| Formula | Space group | Functional | Result |
|---|---|---|---|
| ScPd4Ga2Al | R-3m | DFT (PBEsol) | formation energy -0.8 eV per atom |
| cubic Rb2MgCdF6 | Fm-3m, No. 225 | SevenNet-l3i5 (machine-learned potential) | shear modulus (Hill average) 30.97 GPa; Young's modulus (Hill average) 79.53 GPa; elastic constant C11 110.5 GPa; elastic constant C12 36.75 GPa; elastic constant C44 27.55 GPa; Poisson's ratio (Hill average) 0.284 |